Computed values

- NbO8Ti2W (space group Cm): PET-OMat-S (machine-learned potential) (remark: doubtful: it relaxed to a cell whose proportions differ from the given one's by over 8%) lowest zone-center optical phonon frequency (negative if imaginary) 82.66 cm-1
- AlAsGaN (space group P3m1): DFT-LDA (remark: doubtful: differences from other cells or methods may come from unequal k-meshes, smearings or other settings) lowest zone-center optical phonon frequency (negative if imaginary) 91.52 cm-1
- PbSeSnTe (space group R3m), (0001)-plane biaxial strain: -2.4%: PET-OMat-S (machine-learned potential) lowest zone-center optical phonon frequency (negative if imaginary) 52.62 cm-1
- Cd8S2Se3Te3 (space group Pm): PET-MAD-S 1.6 (machine-learned potential) lowest zone-center optical phonon frequency (negative if imaginary) 22.73 cm-1
- wurtzite CdS, (0001)-plane biaxial strain: -1%: DFT (PBEsol) lowest zone-center optical phonon frequency (negative if imaginary) 40.93 cm-1
- ScBi2FeO6 (space group R3): MACE-MPA-0 (machine-learned potential) lowest zone-center optical phonon frequency (negative if imaginary) 78.09 cm-1
- Br3ClK4 (space group Im-3m): DFT (PBEsol) lowest zone-center optical phonon frequency (negative if imaginary) 31.80 cm-1, average high-frequency dielectric constant 2.898, long-wavelength index of refraction (isotropic average) 1.702, signed birefringence (nε − nω) 0.000
- CsLaS2 (space group R-3m), +3% equibiaxial strain in (0001), other strain components zero: DFT (PBE) lowest zone-center optical phonon frequency (negative if imaginary) 49.23 cm-1